MACE-MPA-0 (machine-learned potential) run on Ir2PdPtO8 [Immm] (remark: doubtful: the cell and its end members may not have kept one structure) finished: ΔE_mix vs. Cmmm IrPdO4 and Cmmm IrPtO4 = 0.228 meV atom⁻¹